Computed values

Within Boltzmann equation in r2SCAN+rVV10, with Au's mass set to 107.9, AgAuInAlTe4 (I-4) (temperature: 300, mass of: Au, mass: 107.9) is found to have a r²SCAN BTE mode-averaged phonon linewidth normalized by frequency at 300 K with mass substitution on one element of 10.7 %.

CuHg2InS4 (I-42m) (temperature: 300, mass of: S, mass: 79.0) was studied in Boltzmann equation in r2SCAN, with S's mass set to 79, where its r²SCAN BTE mode-averaged phonon linewidth normalized by frequency at 300 K with mass substitution on one element equals 5.50 %, its wave-like tunneling fraction of the lattice thermal conductivity at 300 K from the Boltzmann transport equation in r2SCAN with the mass of one element altered equals 8.00 %, its four-phonon scattering fraction for heat-carrying modes at 300 K from the Boltzmann transport equation with r2SCAN and an altered atomic mass for one element equals 34.0 % and its Λ50 at 300 K (phonon BTE, r2SCAN, mass of one element changed) equals 11.8 nm.

LuBeCrO4 (Pnma) (temperature: 300, mass of: Lu, mass: 52.0) was studied in Boltzmann equation in r2SCAN, with Lu's mass set to 52, where its r²SCAN BTE mode-averaged phonon linewidth normalized by frequency at 300 K with mass substitution on one element equals 0.76 %, its wave-like tunneling fraction of the lattice thermal conductivity at 300 K from the Boltzmann transport equation in r2SCAN with the mass of one element altered equals 2.47 %, its four-phonon scattering fraction for heat-carrying modes at 300 K from the Boltzmann transport equation with r2SCAN and an altered atomic mass for one element equals 2.2 % and its Λ50 at 300 K (phonon BTE, r2SCAN, mass of one element changed) equals 84.5 nm.

Within Boltzmann equation in r2SCAN, with Tl's mass set to 115, TlInS2 (thallium indium disulfide) (R-3m) (temperature: 300, mass of: Tl, mass: 115.0) is found to have a r²SCAN BTE mode-averaged phonon linewidth normalized by frequency at 300 K with mass substitution on one element of 9.52 %.

Sr9Mg4AgBi9 (Pmc21) (temperature: 300, mass of: Mg, mass: 112.4) was studied in Boltzmann equation in r2SCAN+rVV10, with Mg's mass set to 112.4, where its r²SCAN BTE mode-averaged phonon linewidth normalized by frequency at 300 K with mass substitution on one element equals 2.58 %, its wave-like tunneling fraction of the lattice thermal conductivity at 300 K from the Boltzmann transport equation in r2SCAN with the mass of one element altered equals 30.29 %, its four-phonon scattering fraction for heat-carrying modes at 300 K from the Boltzmann transport equation with r2SCAN and an altered atomic mass for one element equals 8.9 % and its Λ50 at 300 K (phonon BTE, r2SCAN, mass of one element changed) equals 20.6 nm.

Within Boltzmann equation in r2SCAN, with Cd's mass set to 200.6, CdMnS2 (P3m1) (temperature: 300, mass of: Cd, mass: 200.6) is found to have a r²SCAN BTE mode-averaged phonon linewidth normalized by frequency at 300 K with mass substitution on one element of 1.52 %, a wave-like tunneling fraction of the lattice thermal conductivity at 300 K from the Boltzmann transport equation in r2SCAN with the mass of one element altered of 1.30 %, a four-phonon scattering fraction for heat-carrying modes at 300 K from the Boltzmann transport equation with r2SCAN and an altered atomic mass for one element of 22.9 % and a Λ50 at 300 K (phonon BTE, r2SCAN, mass of one element changed) of 71.5 nm.

CsHgInSe3 (C2/c) (temperature: 300, mass of: In, mass: 69.7) was studied in Boltzmann equation in r2SCAN+rVV10, with In's mass set to 69.7, where its r²SCAN BTE mode-averaged phonon linewidth normalized by frequency at 300 K with mass substitution on one element equals 9.80 %.

PbWO4 (lead tungstate) (I4_1/amd) (temperature: 300, mass of: Pb, mass: 87.6) was studied in Boltzmann equation in r2SCAN, with Pb's mass set to 87.6, where its r²SCAN BTE mode-averaged phonon linewidth normalized by frequency at 300 K with mass substitution on one element equals 14.97 %.